We ran r2SCAN meta-GGA on ZrTiCoPd in P4mm and found that its interband ε2 (0.5 eV) is 69, its interband ε2 (0.75 eV) is 54, its interband ε2 (1 eV) is 44, its interband ε2 (1.25 eV) is 30, its interband ε2 (1.5 eV) is 26 and its interband ε2 (2 eV) is 18. When VMoCoPt in Pmmm is calculated with r2SCAN meta-GGA, the interband ε2 (3 eV) is 26 and the interband ε2 (5 eV) is 8.2. We ran r2SCAN meta-GGA on A15 Zr3Sn and found that its interband ε2 (3 eV) is 13 and its interband ε2 (5 eV) is 8.8. When Ni4GaGe3 in Cm is calculated with r2SCAN meta-GGA, the interband ε2 (0.5 eV) is 61, the interband ε2 (0.75 eV) is 29, the interband ε2 (1 eV) is 21, the interband ε2 (1.25 eV) is 21, the interband ε2 (1.5 eV) is 19 and the interband ε2 (2 eV) is 17. We ran r2SCAN meta-GGA on lithium scandium tin germanide (Li3Sc3SnGe2) in P-62m and found that its interband ε2 (3 eV) is 12 and its interband ε2 (5 eV) is 7.4. When Pd2Cu in P63/mmc is calculated with r2SCAN meta-GGA, the interband ε2 (3 eV) is 11 and the interband ε2 (5 eV) is 5.3. We ran r2SCAN meta-GGA on the Sc-Pd-Au compound ScPd3Au2 in Cmmm and found that its interband ε2 (3 eV) is 18 and its interband ε2 (5 eV) is 6.6. We ran r2SCAN+rVV10 on Sn2AsTe in R-3m and found that its interband ε2 (0.5 eV) is 25, its interband ε2 (0.75 eV) is 5.0, its interband ε2 (1 eV) is 3.8, its interband ε2 (1.25 eV) is 20, its interband ε2 (1.5 eV) is 57 and its interband ε2 (2 eV) is 35. We ran r2SCAN meta-GGA on the Ti-Au-In compound Ti2Au6In in C2/m and found that its interband ε2 (3 eV) is 16 and its interband ε2 (5 eV) is 9.9. We ran r2SCAN meta-GGA on Sr2Pt4Ge3Si in P-4m2 and found that its interband ε2 (3 eV) is 7.1 and its interband ε2 (5 eV) is 5.8. When CaRh2Cu4 in I4/mmm is calculated with r2SCAN meta-GGA, the interband ε2 (0.5 eV) is 78, the interband ε2 (0.75 eV) is 50, the interband ε2 (1 eV) is 31, the interband ε2 (1.25 eV) is 23, the interband ε2 (1.5 eV) is 22 and the interband ε2 (2 eV) is 17. When the La-Ni-Rh compound LaNi3Rh2 in Cmmm is calculated with r2SCAN meta-GGA, the interband ε2 (0.5 eV) is 85, the interband ε2 (0.75 eV) is 61, the interband ε2 (1 eV) is 53, the interband ε2 (1.25 eV) is 44, the interband ε2 (1.5 eV) is 36 and the interband ε2 (2 eV) is 25. When thorium osmium iodide (Th2OsI2) in R-3m is calculated with r2SCAN+rVV10, the interband ε2 (3 eV) is 12 and the interband ε2 (5 eV) is 11. When Ca4Pd3Bi8 in P-4m2 is calculated with r2SCAN+rVV10, the interband ε2 (0.5 eV) is 126, the interband ε2 (0.75 eV) is 70, the interband ε2 (1 eV) is 38, the interband ε2 (1.25 eV) is 25, the interband ε2 (1.5 eV) is 16 and the interband ε2 (2 eV) is 7.7. When magnesium rhodium silver boride (Mg2Rh5AgB2) in P4/mbm is calculated with r2SCAN meta-GGA, the interband ε2 (0.5 eV) is 42, the interband ε2 (0.75 eV) is 31, the interband ε2 (1 eV) is 31, the interband ε2 (1.25 eV) is 26, the interband ε2 (1.5 eV) is 26 and the interband ε2 (2 eV) is 19. When Ho6Ni2Sn in Immm is calculated with r2SCAN meta-GGA, the interband ε2 (0.5 eV) is 73, the interband ε2 (0.75 eV) is 49, the interband ε2 (1 eV) is 35, the interband ε2 (1.25 eV) is 27, the interband ε2 (1.5 eV) is 23 and the interband ε2 (2 eV) is 17.